Calculated properties

IrPt3Si4 [Pm, No. 6], shear strain of +1.5% between the [001] and [010] directions by DFT-PBE -> nearest-neighbor distance averaged over all atoms 2.424 angstrom, smallest first-neighbour distance of platinum 2.414 angstrom, longest Pt–neighbour distance in the first coordination sphere 2.981 angstrom